Crystal & Case & Theory & Remark & Result \\
\hline
surface-bound Si$_{2}$Cl$_{6}$ on (10-11)-oriented hexagonal MoSi$_{2}$ with silicon termination & - & rev-vdW-DF2 & this method missed its lab check on binding energies & harmonic ΔG$_{ads}$ at 200 °C, 10 Pa 0.75 eV; harmonic ΔG$_{ads}$ at 300 °C, 10 Pa 1.01 eV; harmonic ΔG$_{ads}$ at 400 °C, 10 Pa 1.26 eV \\
a-InGaZnO$_{4}$ at a low density of 4.75 g/cm³ & O atom (neighbours Ga at 1.83 Å (which has 3 O), Ga at 1.91 Å (4 O), In at 2.17 Å (5 O); 3.24 Å from the defect) at an O vacancy (charge +1; the missing O was bonded to 1 In and 1 Ga; nearest metals Ga at 1.9 Å, In at 1.9 Å, In at 3.2 Å, Zn at 3.5 Å and Zn at 3.9 Å) & LAK on r2SCAN geometries & not checked against measurements; a learned potential made the glass; this form is never the stable one in HSE06 & isotropic component of the ¹⁷O hyperfine tensor -45.4 MHz; ¹⁷O hyperfine coupling A$_{xx}$ (smallest-magnitude principal value) -34.0 MHz; ¹⁷O hyperfine coupling A$_{yy}$ (intermediate-magnitude principal value) -34.4 MHz; largest-magnitude ¹⁷O A-tensor principal component -67.8 MHz \\